compound & space group & system & method & bulk elastic modulus [GPa] & observed \\
\hline
AuSiAs & No. 9 & - & r²SCAN+rVV10 & 92 & - \\
TiVCoB2 & Cmmm & - & r2SCAN & 233 & - \\
NO2 & No. 1 & spin-restricted & r²SCAN+rVV10 & 13 & NO2 (ionic nitrosonium nitrate): bulk modulus = 45 GPa (zero-pressure value from equation of state) \\
Os3Hf3Si2As & No. 174 & - & r2SCAN & 233 & - \\
GdCo2Ni4Si4 & Amm2 & - & r2SCAN & 183 & - \\
PdPtSe2 & P42/m & - & r2SCAN & 118 & - \\
Ir2LiB & No. 194 & - & r2SCAN & 172 & - \\
BiRb2Cs & No. 225 & - & r²SCAN+rVV10 & 13 & - \\
Ni2Hf3ScSi4 & No. 8 & - & r2SCAN & 163 & - \\
Ru2Sm5 & No. 15 & - & PBE & 57 & - \\
GaBN2 & No. 122 & - & PBE & 253 & - \\
Sn2Li15Si & No. 191 & - & r2SCAN & 27 & - \\